r2SCAN+SOC predicts that electrons in monoclinic GaTe [C2/m] has a thermopower S with 1e+18 carriers/cm³ at 300 K of -458 uV/K, a thermopower S with 1e+19 carriers/cm³ at 300 K of -269 uV/K, a thermopower S with 1e+20 carriers/cm³ at 300 K of -123 uV/K and a thermopower S with 1e+21 carriers/cm³ at 300 K of -44 uV/K.
r2SCAN+SOC gives electrons in Ti3GeO8 [C222] a thermopower S with 1e+18 carriers/cm³ at 300 K of -577 uV/K, a thermopower S with 1e+19 carriers/cm³ at 300 K of -380 uV/K, a thermopower S with 1e+20 carriers/cm³ at 300 K of -193 uV/K and a thermopower S with 1e+21 carriers/cm³ at 300 K of -46 uV/K.
HSE06+SOC gives p-type carriers in monoclinic Cd1 Cu2 Ge1 S2 Se2 [C2, no. 5] a thermopower S with 1e+18 carriers/cm³ at 300 K of 476 uV/K, a thermopower S with 1e+19 carriers/cm³ at 300 K of 288 uV/K, a thermopower S with 1e+20 carriers/cm³ at 300 K of 143 uV/K and a thermopower S with 1e+21 carriers/cm³ at 300 K of 60 uV/K.
r2SCAN+SOC predicts that CB electrons in trigonal Mg2 Sb2 Sr1 [P-3m1, no. 164] has a thermopower S with 1e+18 carriers/cm³ at 300 K of -512 uV/K, a thermopower S with 1e+19 carriers/cm³ at 300 K of -316 uV/K, a thermopower S with 1e+20 carriers/cm³ at 300 K of -139 uV/K and a thermopower S with 1e+21 carriers/cm³ at 300 K of -35 uV/K.
HSE06+SOC gives holes in MgHg3Te4 [P-43m] a thermopower S with 1e+18 carriers/cm³ at 300 K of 456 uV/K, a thermopower S with 1e+19 carriers/cm³ at 300 K of 262 uV/K, a thermopower S with 1e+20 carriers/cm³ at 300 K of 99 uV/K and a thermopower S with 1e+21 carriers/cm³ at 300 K of 28 uV/K.
HSE06+SOC predicts that CB electrons in hexagonal As2 Ca1 Ga2 [P63/mmc, no. 194] has a thermopower S with 1e+18 carriers/cm³ at 300 K of -398 uV/K, a thermopower S with 1e+19 carriers/cm³ at 300 K of -208 uV/K, a thermopower S with 1e+20 carriers/cm³ at 300 K of -75 uV/K and a thermopower S with 1e+21 carriers/cm³ at 300 K of -48 uV/K.
r2SCAN+SOC predicts that p-type carriers in monoclinic O4 P1 Sb1 [P21/m, no. 11] has a thermopower S with 1e+18 carriers/cm³ at 300 K of 568 uV/K, a thermopower S with 1e+19 carriers/cm³ at 300 K of 371 uV/K, a thermopower S with 1e+20 carriers/cm³ at 300 K of 184 uV/K and a thermopower S with 1e+21 carriers/cm³ at 300 K of 63 uV/K.
HSE06+SOC predicts that p-type carriers in monoclinic Cu3 O1 P1 Se3 [Cm, no. 8] has a thermopower S with 1e+18 carriers/cm³ at 300 K of 437 uV/K, a thermopower S with 1e+19 carriers/cm³ at 300 K of 244 uV/K, a thermopower S with 1e+20 carriers/cm³ at 300 K of 90 uV/K and a thermopower S with 1e+21 carriers/cm³ at 300 K of 31 uV/K.